First-principles data

O interstitial near the amorphous Al2O3/amorphous SiO2 interface, host a-Al2O3, depth from interface 2: 0.9 Å, bonded neighbors: 4 Al at q = +2, 4 Al at q = -2
functional: HSE06
remark: one site in one model; a metastable level; the glass itself may hold the carrier; the defect moves or rebonds away from this site; not converged with the cell's size; an unsure charge correction; this method missed its lab check
(+2/+1) charge transition level above the a-Al2O3 VBM: 0.52 eV
conduction band minimum of amorphous Al2O3 minus the (+2/+1) charge transition level: 4.92 eV
(+2/+1) charge transition level above the a-SiO2 VBM: 1.01 eV
conduction band minimum of amorphous SiO2 minus the (+2/+1) charge transition level: 6.47 eV

nitrogen substituting for oxygen near the interface of amorphous Al2O3 on amorphous InGaZn4O7, site in the amorphous Al2O3 film, 0.3 Å off interface 1, bonds to 1 aluminum, 1 gallium and 2 zinc
functional: HSE06
remark: one site in one model; includes a wider rearrangement of the stack; not converged with the cell's size; this method missed its lab check
(+2/+1) charge transition level above the a-Al2O3 VBM: 1.12 eV
conduction band minimum of amorphous Al2O3 minus the (+2/+1) charge transition level: 4.32 eV

an As vacancy near the interface of Al2O3 on In0.5Ga0.5As(110), 9.1 Å into the In0.5Ga0.5As from interface 2, the lower (110) face of In0.5Ga0.5As against Al2O3, at a site bonded to 2 Ga + 2 In
functional: HSE06
remark: one site in one model; one charge is only metastable; this method missed its lab check
(+2/+1) charge transition level above the a-Al2O3 VBM: 2.83 eV
conduction band minimum of amorphous Al2O3 minus the (+2/+1) charge transition level: 2.61 eV
(+1/0) charge transition level above the VBM of In0.5Ga0.5As: 0.81 eV
trap level (+1/0) below E_C of In0.5Ga0.5As: -0.29 eV
(+1/0) charge transition level above the a-Al2O3 VBM: 4.18 eV
conduction band minimum of amorphous Al2O3 minus the (+1/0) charge transition level: 1.26 eV